Calculated properties

triclinic ordered KI1.5Cl0.5 (P-1, No. 2)
functional: r2SCAN meta-GGA
remark: doubtful: the cell and its end members may not have kept one structure
ΔH_mix relative to KCl2 (C2/m) and KI2 (C2/m): 17.34 meV/atom